Calculated properties

We ran DFT-r2SCAN on C3NbTa2 in P63/mmc and found that its atomic volume is 11.1 Å³ per atom.